Computed values

Formula  Symmetry  System  Theory  Remark  Result
Cu14ZnSn  Amm2, No. 38  neutral V_{Cu} (site 1 of 7), 48-atom cell  r2SCAN  -  mean outward shift of the defect site's first shell of neighbours -0.027 Å; largest shift of a host atom 0.068 Å
HfRh2Zn  P4/mmm, No. 123  neutral V_{Zn}, 32-atom cell  r2SCAN  -  mean outward shift of the defect site's first shell of neighbours -0.020 Å; largest shift of a host atom 0.104 Å
CaCu2Zn9  P6/mmm  neutral Zn vacancy (8-fold site), 36-atom cell  r2SCAN  -  mean outward shift of the defect site's first shell of neighbours -0.066 Å; largest shift of a host atom 0.289 Å
YSc4In3N8  Pm  neutral N vacancy (site 2 of 8), 32-atom cell  r2SCAN  -  mean outward shift of the defect site's first shell of neighbours 0.022 Å; largest shift of a host atom 0.413 Å
Ca4MgTe5  R-3m, No. 166  neutral V_{Ca} (site 2 of 2), 30-atom cell  r2SCAN  -  mean outward shift of the defect site's first shell of neighbours 0.027 Å; largest shift of a host atom 0.105 Å
IrAgCu2Al4  P3m1  neutral Al-on-Ag antisite, 32-atom cell  r2SCAN  -  mean outward shift of the defect site's first shell of neighbours -0.013 Å; largest shift of a host atom 0.116 Å
Ti4MnCu  P4/mmm, No. 123  neutral V_{Ti} (13-fold site), 24-atom cell  r2SCAN  -  mean outward shift of the defect site's first shell of neighbours -0.061 Å; largest shift of a host atom 0.314 Å
Ta4NbMoC3  P3m1, No. 156  neutral V_{Ta} (site 1 of 4), 36-atom cell  r2SCAN  -  mean outward shift of the defect site's first shell of neighbours 0.061 Å; largest shift of a host atom 0.089 Å
IrWO5  Amm2, No. 38  neutral V_{Ir}, 28-atom cell  r2SCAN  -  mean outward shift of the defect site's first shell of neighbours 0.102 Å; largest shift of a host atom 0.222 Å
CaPd6In6  C2/m, No. 12  neutral In_{Pd} (site 1 of 2), 26-atom cell  r2SCAN  -  mean outward shift of the defect site's first shell of neighbours 0.056 Å; largest shift of a host atom 0.202 Å
Zr2VPt  P4/mmm  neutral Pt vacancy, 32-atom cell  r2SCAN  -  mean outward shift of the defect site's first shell of neighbours -0.077 Å; largest shift of a host atom 0.077 Å
TiTaIr2Co4  Pmm2  neutral Co vacancy (site 2 of 4), 32-atom cell  r2SCAN  -  mean outward shift of the defect site's first shell of neighbours -0.014 Å; largest shift of a host atom 0.063 Å
Pb4S3Te  Amm2  neutral Te vacancy, 32-atom cell  r2SCAN  -  mean outward shift of the defect site's first shell of neighbours -0.174 Å; largest shift of a host atom 0.440 Å
NbMoN2  Pmma  neutral N vacancy (next to 4 Mo and 2 Nb), 32-atom cell  r2SCAN  -  mean outward shift of the defect site's first shell of neighbours 0.027 Å; largest shift of a host atom 0.046 Å
La4PdSn3  Pmm2, No. 25  neutral Sn_{La} (next to 2 La, 2 Pd and 5 Sn), 32-atom cell  r2SCAN  -  mean outward shift of the defect site's first shell of neighbours -0.023 Å; largest shift of a host atom 0.147 Å
SnGe6Si  Amm2  neutral Si-on-Ge antisite (site 2 of 4), 32-atom cell  r2SCAN  -  mean outward shift of the defect site's first shell of neighbours -0.042 Å; largest shift of a host atom 0.044 Å
MgZn2S3  I-4m2  neutral S vacancy (next to 4 Zn), 30-atom cell  r2SCAN  -  mean outward shift of the defect site's first shell of neighbours -0.240 Å; largest shift of a host atom 0.508 Å
In2Ga2SSe3  P3m1, No. 156  neutral V_{Ga} (site 2 of 4), 48-atom cell  r2SCAN+D3(BJ)  -  mean outward shift of the defect site's first shell of neighbours -0.568 Å; largest shift of a host atom 1.106 Å
CoAu2Cu3Sn6  P3m1, No. 156  neutral V_{Au} (next to 1 Co, 1 Cu and 6 Sn), 36-atom cell  r2SCAN  -  mean outward shift of the defect site's first shell of neighbours -0.082 Å; largest shift of a host atom 0.108 Å
KBrF4 (potassium tetrafluorobromate(III))  I4/mcm, No. 140  neutral V_{K}, 24-atom cell  r2SCAN  -  mean outward shift of the defect site's first shell of neighbours 0.100 Å; largest shift of a host atom 0.115 Å
Mn3Co  I4/mmm  neutral Co vacancy, 32-atom cell  PBEsol  doubtful  mean outward shift of the defect site's first shell of neighbours -0.018 Å; largest shift of a host atom 0.048 Å
GeSiCSn  I212121, No. 24  neutral Ge_{Sn}, 32-atom cell  HSE06  doubtful: the result may have an error that comes from the set-up or the analysis  mean outward shift of the defect site's first shell of neighbours -0.147 Å
WMo2S6  Cm, No. 8  neutral V_{Mo}, 36-atom cell  r2SCAN+D3(BJ)  -  mean outward shift of the defect site's first shell of neighbours 0.043 Å; largest shift of a host atom 0.069 Å
Lu2O2S  P-3m1  neutral O vacancy, 30-atom cell  HSE06  -  mean outward shift of the defect site's first shell of neighbours 0.033 Å; largest shift of a host atom 0.038 Å